First-principles data

TASK gives LaAg5Ba2Se5S (space group Cm) (+0.5% (010) biaxial strain) a computed direct gap Eg,dir of 2.215 eV.